First-principles data

Co₅NiSe₈ (I-4m2), neutral antisite Ni on the Se sublattice (next to 4 Co), 28 atoms/cell by r2SCAN+rVV10 (remark: doubtful: the cells may be in different spin or electronic states, so their differences needn't come from the stated change) → net spin moment of the cell 2.97 μB
Mo₃VSe₈ (P-6m2), neutral Mo vacancy (site 1 of 2), 36 atoms/cell by r²SCAN (remark: doubtful) → net spin moment of the cell 4.944 μB
Li₄SrAs₂ (R-3m), S replacing As, 1 in every 14 substituted by r²SCAN (remark: doubtful) → net spin moment of the cell 0.250 μB, largest spin moment on one atom 0.007 μB
ScGa₃Al₂N₆ (R3), neutral Al vacancy (site 1 of 2), 48 atoms/cell by DFT-LDA → net spin moment of the cell 3 μB, largest spin moment on one atom 0.640 μB
WMo4S4Se6, Sb substituting for Se (site 1 of 6) in a sheet, 1 in 12 by r²SCAN (remark: doubtful) → net spin moment of the cell 1 μB
Al3PSb2 (P3m1), neutral Al vacancy (site 3 of 6), 36-atom cell by GGA-PBEsol (remark: doubtful) → net spin moment of the cell 0.412 μB, largest spin moment on one atom 0.084 μB
beta-MgMoO4 (C2/m), Cr substituting for Mg (site 1 of 2), 1 in 4 by PBEsol+U → net spin moment of the cell 4 μB, largest spin moment on one atom 3.678 μB
Cd₄Zn₄Se₇Te (Pm), Au replacing Zn (site 4 of 4), 1 in every 8 substituted by GGA-PBEsol (remark: doubtful) → net spin moment of the cell 0.189 μB, largest spin moment on one atom 0.038 μB
Na₂PbI₄ (Cmmm), Sb replacing Pb, 1 in every 4 substituted by rMS-RPBEl → net spin moment of the cell 1.001 μB, largest spin moment on one atom 0.329 μB
CsNaPbF₆ (P312), In replacing Pb, In doping level: 16.7% by r2SCAN+rVV10 → net spin moment of the cell 1 μB, largest spin moment on one atom 0.155 μB
ilmenite-type ZnTiO3 (R-3), Bi substituting for Zn, 1 in 8 by LDA+U → net spin moment of the cell 1 μB, largest spin moment on one atom 0.259 μB
In₅Ga₂As₇ (R3m), neutral Ga vacancy (site 2 of 2), 42 atoms/cell by TM (remark: doubtful: the moment doesn't fit the electron count, so bands are partly filled on this k-mesh) → net spin moment of the cell 1.208 μB, largest spin moment on one atom 0.177 μB